r²SCAN run on Tc₃Ge in No. 194 (remark: the magnetic order is undecided) finished: maximum local magnetic moment = 0.45 μB, magnetisation μ0M = 0.00 T, absolute spin polarisation at the Fermi level = 0.00 %, energy gain of the FM state over the most stable alternative spin configuration = -3 meV per magnetic atom